Simulation summary

With r²SCAN+rVV10, we obtain for NbS2 (space group #166) a shortest Nb–S bond length of 2.48 angstrom.
Calculations on FeSO3 (space group R-3) with r²SCAN+U yield a shortest S–O bond length of 1.53 angstrom and a shortest Fe–O bond length of 2.09 angstrom.
With r²SCAN+U+rVV10, we obtain for CsVCl3 (space group #194) a shortest V–Cl bond length of 2.49 angstrom and a shortest Cs–Cl bond length of 3.59 angstrom.
With DFT (r2SCAN), we obtain for VP2 (space group #12) a nearest-neighbour spacing d(P–P) of 2.22 angstrom and a shortest V–P bond length of 2.42 angstrom.
Calculations on Ca2MoO4 (space group Pbca) with r²SCAN+U yield a shortest Mo–O bond length of 2.01 angstrom and a shortest Ca–O bond length of 2.26 angstrom.
Calculations on BiSbOS2 (space group P4/nmm) with r²SCAN+rVV10 yield a shortest Bi–O bond length of 2.32 angstrom and a shortest Sb–S bond length of 2.40 angstrom.
With DFT (r2SCAN), we obtain for LiSbS2 (space group #15) a shortest Sb–S bond length of 2.46 angstrom and a shortest Li–S bond length of 2.69 angstrom.
With DFT (r2SCAN), we obtain for Th2SbN2 (space group I4/mmm) a shortest Th–N bond length of 2.33 angstrom and a shortest Th–Sb bond length of 3.68 angstrom.
Calculations on Ba2CdS3 (space group #62) with r²SCAN+rVV10 yield a shortest Cd–S bond length of 2.52 angstrom and a shortest Ba–S bond length of 3.11 angstrom.
With DFT (r2SCAN), we obtain for CsCa(CO3)F (space group #189) a shortest C–O bond length of 1.29 angstrom, a shortest Ca–F bond length of 2.27 angstrom and a shortest Cs–O bond length of 3.09 angstrom.
With r²SCAN+rVV10, we obtain for Hg3CdTe4 (space group #31) a shortest Cd–Te bond length of 2.82 angstrom and a shortest Hg–Te bond length of 2.83 angstrom.
With DFT (r2SCAN), we obtain for Zn3BeO4 (space group #121) a shortest Be–O bond length of 1.66 angstrom and a shortest Zn–O bond length of 1.96 angstrom.
With r²SCAN+U, we obtain for rhombohedral GdCr3(BO3)4 a shortest B–O bond length of 1.37 angstrom, a shortest Cr–O bond length of 1.96 angstrom and a shortest Gd–O bond length of 2.36 angstrom.
Calculations on SrNb2O6 (space group C2/m) with DFT (r2SCAN) yield a shortest Nb–O bond length of 1.81 angstrom and a shortest Sr–O bond length of 2.50 angstrom.
Calculations on CaLa2B10O19 (space group #5) with DFT (r2SCAN) yield a shortest B–O bond length of 1.34 angstrom, a shortest La–O bond length of 2.27 angstrom and a shortest Ca–O bond length of 2.35 angstrom.
With DFT (r2SCAN), we obtain for SrGaPO (space group P63mc) a shortest Ga–O bond length of 1.86 angstrom, a shortest Ga–P bond length of 2.41 angstrom and a shortest Sr–O bond length of 2.41 angstrom.
Calculations on K2PrBr5 (space group Pnma) with r²SCAN+rVV10 yield a shortest Pr–Br bond length of 2.95 angstrom and a shortest K–Br bond length of 3.29 angstrom.
Calculations on Al3AsSe3 (space group #8) with r²SCAN+rVV10 yield a shortest Al–Se bond length of 2.31 angstrom and a shortest Al–As bond length of 2.43 angstrom.
Calculations on AuAlSe2 (space group #84) with r²SCAN+rVV10 yield a shortest Al–Se bond length of 2.43 angstrom and a shortest Au–Se bond length of 2.43 angstrom.
With DFT (r2SCAN), we obtain for SrY2O4 (space group #227) a shortest Y–O bond length of 2.29 angstrom and a shortest Sr–O bond length of 2.40 angstrom.
Calculations on Ba4MgSi2N6 (space group #70) with DFT (r2SCAN) yield a shortest Si–N bond length of 1.74 angstrom, a shortest Mg–N bond length of 2.17 angstrom and a shortest Ba–N bond length of 2.64 angstrom.
With r²SCAN+U, we obtain for AlCrSbO6 (space group #102) a shortest Al–O bond length of 1.89 angstrom, a shortest Cr–O bond length of 1.90 angstrom and a shortest Sb–O bond length of 1.97 angstrom.
Calculations on Ba5SrTe6 (space group C2/m) with r²SCAN+rVV10 yield a shortest Sr–Te bond length of 3.41 angstrom and a shortest Ba–Te bond length of 3.48 angstrom.
Calculations on AgAlGeSe4 (space group #82) with r²SCAN+rVV10 yield a shortest Ge–Se bond length of 2.37 angstrom, a shortest Al–Se bond length of 2.41 angstrom and a shortest Ag–Se bond length of 2.64 angstrom.
Calculations on Bi2Fe4O9 (space group #55) with r²SCAN+U yield a shortest Fe–O bond length of 1.82 angstrom and a shortest Bi–O bond length of 2.13 angstrom.
With DFT (r2SCAN), we obtain for γ-BaAlF5 a shortest Al–F bond length of 1.75 angstrom and a shortest Ba–F bond length of 2.63 angstrom.
With r²SCAN+U, we obtain for CuFe2(P2O7)2 (space group #14) a shortest P–O bond length of 1.49 angstrom, a shortest Cu–O bond length of 1.92 angstrom and a shortest Fe–O bond length of 1.93 angstrom.
Calculations on Fe(H2PO2)3 (space group R-3) with r²SCAN+rVV10 yield a shortest H–P bond length of 1.40 angstrom, a shortest P–O bond length of 1.52 angstrom and a shortest Fe–O bond length of 2.01 angstrom.
Calculations on DyMoO4F (space group P21/c) with DFT (r2SCAN) yield a shortest Mo–O bond length of 1.73 angstrom and a shortest Dy–F bond length of 2.22 angstrom.
With r²SCAN+rVV10, we obtain for BaSrAg2P2 (space group P-3m1) a shortest Ag–P bond length of 2.56 angstrom, a shortest Sr–Ag bond length of 3.25 angstrom and a shortest Ba–P bond length of 3.40 angstrom.
Calculations on 2H-WS2 (space group P63/mmc) with r²SCAN+rVV10 yield a shortest W–S bond length of 2.41 angstrom.
With DFT (r2SCAN), we obtain for ScNbO4 (space group Pnc2) a shortest Nb–O bond length of 1.88 angstrom and a shortest Sc–O bond length of 2.09 angstrom.